- α-quartz silicon dioxide (space group #154), pair made of substitutional S on the O site and Na in an interstitial position (S<sub>O</sub>–Na<sub>i</sub>), charge -1, atom: Si with 3 O at 1.63 to 1.69 Å and 1 Si at 2.44 Å, part of the defect: HSE06 ΔSCF on r2SCAN geometries (remark: such values missed their lab check; the frozen core may make Si's shifts 10 to 20% too large) Si 2p core-level shift relative to the perfect crystal -2.27 eV